First-principles data

With r²SCAN, we obtain for BaYIn$_2$ (space group P4/mmm) a density of electronic states g(E) within roughly 0.4 eV on either side of the Fermi level of 0.606 states/eV per atom.